{"formula": "the reaction C2H4* → CH2CH* + H* on Si/Ti-terminated C54-TiSi2(131) (axes a < b < c)", "xc": "rev-vdW-DF2", "remark": "this method missed its lab check; the barrier may be too low, as DFT didn't follow the whole path", "activation barrier from the adsorbed reactant [eV]": 0.85, "energy of the transition state relative to the gas-phase reactant [eV]": -0.50}
{"formula": "breakdown of CC(CF3)O already adsorbed on rhodium (211) into CF3CO* and adsorbed C", "xc": "RPBE//rev-vdW-DF2", "activation barrier from the adsorbed reactant [eV]": 1.01}
{"formula": "reaction H2* → 2 H* on Ru(0001) precovered with 1.9 PhEt per nm²", "case": "1.59 nm² cell, PhEt: ethylbenzene", "xc": "RPBE//rev-vdW-DF2", "remark": "an adsorbed state may be short-lived", "activation barrier from the adsorbed reactant [eV]": 0.25}
{"formula": "elementary step cyclo[CCH(O)CH2CH2CHCHCH2CH2]* → cyclo[CCH(O)CH2CH2CCHCH2CH2]* + H* on the Ir(111) surface", "xc": "rev-vdW-DF2", "remark": "this method missed its lab check", "activation barrier from the adsorbed reactant [eV]": 0.04}
{"formula": "H-transfer step from adsorbed CH3NH2 to the Cu(111) surface, CH3NH2* → CH2NH2* + H*", "xc": "r2SCAN+rVV10//rev-vdW-DF2", "remark": "the same calculation in rev-vdW-DF2 missed its lab check", "activation barrier from the adsorbed reactant [eV]": 1.58, "energy of the transition state relative to the gas-phase reactant [eV]": 0.57}
{"formula": "decomposition of chemisorbed or physisorbed SiH3F to surface-bound SiH3 and F on Co/Si-terminated CoSi(100)", "xc": "rev-vdW-DF2", "remark": "this method missed its lab check; the saddle has no imaginary mode on a rigid slab; it probably has a faster way to split", "activation barrier from the adsorbed reactant [eV]": 0.29, "energy of the transition state relative to the gas-phase reactant [eV]": -0.88}
{"formula": "elementary step C2H4* → CH2CH* + H* on the Si-terminated (011) surface of PtSi (axes b < a < c)", "xc": "r2SCAN+rVV10//rev-vdW-DF2", "remark": "the same calculation in rev-vdW-DF2 missed its lab check", "activation barrier from the adsorbed reactant [eV]": 1.75, "energy of the transition state relative to the gas-phase reactant [eV]": -0.39}
{"formula": "the reaction Ti(CH3)Cl* → Ti(CH3)* + Cl* on Al-terminated Al3Ti(110)", "xc": "r2SCAN+rVV10//rev-vdW-DF2", "remark": "the same calculation in rev-vdW-DF2 missed its lab check; the program warned about an electronic state", "activation barrier from the adsorbed reactant [eV]": 1.02}
{"formula": "reaction Sc(N(CH3)2)* → Sc(CH3NCH2)* + H* on Al/Sc-terminated Al3Sc(111)", "xc": "r2SCAN+rVV10//rev-vdW-DF2", "remark": "the same calculation in rev-vdW-DF2 missed its lab check", "activation barrier from the adsorbed reactant [eV]": 1.02}
{"formula": "H2* dissociation to 2 H* on SiCl/Mo(321) at a coverage of 5.4 SiCl/nm²", "case": "slab area 1.11 × 10⁻¹⁴ cm² per cell", "xc": "optB88-vdW//rev-vdW-DF2", "remark": "the same calculation in rev-vdW-DF2 missed its lab check on clean surfaces' barriers; an adsorbed state may be short-lived; it may split as it lands; the layer is metastable", "activation barrier from the adsorbed reactant [eV]": 0.20}
{"formula": "SiI3CH2CHCH2* → CH2CHCH2* + SiI3* on Ni-terminated δ-Ni2Si(100) (lattice parameters b < a < c)", "xc": "optB88-vdW//rev-vdW-DF2", "remark": "the same calculation in rev-vdW-DF2 missed its lab check; only an estimate, as no saddle converged", "activation barrier from the adsorbed reactant [eV]": 0.49, "energy of the transition state relative to the gas-phase reactant [eV]": -1.96}
{"formula": "decomposition of chemisorbed or physisorbed CH2NH to surface-bound CH2N and H on N/Ti-terminated TiN(100)", "xc": "RPBE//rev-vdW-DF2", "activation barrier from the adsorbed reactant [eV]": 1.13, "energy of the transition state relative to the gas-phase reactant [eV]": 0.66}
{"formula": "NHN* → NH* + N* on the Hf/N-terminated HfN(100) surface", "xc": "RPBE//rev-vdW-DF2", "remark": "the program warned about an electronic state; only an estimate, as no saddle converged", "activation barrier from the adsorbed reactant [eV]": 1.23}
{"formula": "H abstraction from adsorbed cyclo[C(CH2CH3)(SiH2)CHCHCHCH] giving adsorbed cyclo[C(CH2CH3)(SiH)CHCHCHCH] and adsorbed H on Ru/Si-terminated CsCl-type RuSi(110)", "xc": "RPBE//rev-vdW-DF2", "activation barrier from the adsorbed reactant [eV]": 0.55}
{"formula": "the reaction AlH(CH3)Cl* → Al(CH3)Cl* + H* on Al/Co-terminated CoAl(110)", "xc": "rev-vdW-DF2", "remark": "this method missed its lab check", "activation barrier from the adsorbed reactant [eV]": 0.03, "energy of the transition state relative to the gas-phase reactant [eV]": -2.70}
{"formula": "reaction Nb(N(CH3)2)2* → Nb(CH3NCH2)(N(CH3)2)* + H* on Si-terminated NbSi2(10-12)", "xc": "optB88-vdW//rev-vdW-DF2", "remark": "the same calculation in rev-vdW-DF2 missed its lab check", "activation barrier from the adsorbed reactant [eV]": 1.25}
{"formula": "reaction Cu(hfac)(vtms)* → Cu(vtms)* + hfac* on Al-terminated θ-CuAl2(001) precovered with 15.9 Al per nm²", "case": "1.83 nm² cell, hfac: hexafluoroacetylacetonate, vtms: vinyltrimethylsilane, SiC5H12", "xc": "rev-vdW-DF2", "remark": "this method missed its lab check on clean surfaces' barriers; the surface itself rearranges; a bond is so stretched that an adsorbate may be little more than its pieces; an adsorbed state may be short-lived; it may split as it lands; the saddle has no imaginary mode on a rigid slab", "activation barrier from the adsorbed reactant [eV]": 0.04}
{"formula": "the reaction SiH2CH3* → CH3* + SiH2* on Sc/Si-terminated ScSi(010) (axes c < a < b)", "xc": "rev-vdW-DF2", "remark": "this method missed its lab check; the program warned about an electronic state", "activation barrier from the adsorbed reactant [eV]": 0.67}
{"formula": "Ta(NH3)I2(ads) → Ta(NH2)I2(ads) + H(ads) on ε-TaN(10-11) (N termination)", "xc": "rev-vdW-DF2", "remark": "this method missed its lab check; the barrier may be too low, as DFT didn't follow the whole path; the barrier may be far too high, as the path may not begin at the reactant's lowest pose", "activation barrier from the adsorbed reactant [eV]": 1.19}
{"formula": "reaction Ti(CH3)CpCl2* → TiCpCl2* + CH3* on Al-terminated γ-TiAl(110)", "xc": "optB88-vdW//rev-vdW-DF2", "remark": "the same calculation in rev-vdW-DF2 missed its lab check; the barrier may be far too high, as the path may not begin at the reactant's lowest pose; DFT didn't follow the whole path", "activation barrier from the adsorbed reactant [eV]": 0.57}
{"formula": "Cl-transfer step from adsorbed SiHCl2 to the W(110) surface, SiHCl2* → SiHCl* + Cl*", "xc": "optB88-vdW//rev-vdW-DF2", "remark": "the same calculation in rev-vdW-DF2 missed its lab check; the saddle is mainly another motion than the bond's breaking", "activation barrier from the adsorbed reactant [eV]": 0.03}
{"formula": "the reaction SiCl2F2* → SiCl2F* + F* on Si-terminated tetragonal WSi2(112)", "xc": "rev-vdW-DF2", "remark": "this method missed its lab check", "activation barrier from the adsorbed reactant [eV]": 1.00, "energy of the transition state relative to the gas-phase reactant [eV]": 0.67}
{"formula": "loss of one F atom from adsorbed PF3 to the surface, forming PF2* and F*, on Si-terminated NiSi2(111)", "xc": "RPBE//rev-vdW-DF2", "remark": "the reactant is unbound in this method, so this means little", "activation barrier from the adsorbed reactant [eV]": 0.86}
{"formula": "the reaction CHCNH2* → CCNH2* + H* on Co(0001)", "xc": "r2SCAN+rVV10//rev-vdW-DF2", "remark": "the same calculation in rev-vdW-DF2 missed its lab check", "activation barrier from the adsorbed reactant [eV]": 1.16, "energy of the transition state relative to the gas-phase reactant [eV]": -2.13}
{"formula": "dissociation of Mo(NH)(OH)Cl* into Mo(OH)Cl* and NH* on Mo/N-terminated β-Mo2N(001)", "xc": "optB88-vdW//rev-vdW-DF2", "remark": "the same calculation in rev-vdW-DF2 missed its lab check; a much lower path may exist", "activation barrier from the adsorbed reactant [eV]": 1.18}
{"formula": "loss of one I atom from adsorbed SiFI2 to the surface, forming SiFI* and I*, on Si-terminated Mo3Si(110)", "xc": "RPBE//rev-vdW-DF2", "activation barrier from the adsorbed reactant [eV]": 0.25}
{"formula": "dissociation of adsorbed Mo(CO)6 into adsorbed Mo(CO)5 and CO on Si-terminated hexagonal MoSi2(10-11)", "xc": "RPBE//rev-vdW-DF2", "remark": "the reactant is unbound in this method, so this means little", "activation barrier from the adsorbed reactant [eV]": 1.39}
{"formula": "the reaction CH3NH* → CH3* + NH* on Si-terminated IrSi(011) (axes b < a < c)", "xc": "optB88-vdW//rev-vdW-DF2", "remark": "the same calculation in rev-vdW-DF2 missed its lab check", "activation barrier from the adsorbed reactant [eV]": 2.72}
{"formula": "CH3NCN(ads) → CH3N(ads) + CN(ads) on CoSi2(111) with Si termination", "xc": "r2SCAN+rVV10//rev-vdW-DF2", "remark": "the same calculation in rev-vdW-DF2 missed its lab check", "activation barrier from the adsorbed reactant [eV]": 0.96}
{"formula": "*SiCl2N(C(CH3)(NCH3))(CH3) → *Me-amd + *SiCl2 on NiSi(111) (Ni/Si-term.)", "case": "Me-amd: N,N'-dimethylacetamidinate", "xc": "RPBE//rev-vdW-DF2", "activation barrier from the adsorbed reactant [eV]": 0.51}
{"formula": "elementary step Al(CH3)2* + * → Al(CH3)* + CH3* on Ni(111)", "xc": "optB88-vdW//rev-vdW-DF2", "remark": "the same calculation in rev-vdW-DF2 missed its lab check", "activation barrier from the adsorbed reactant [eV]": 0.03}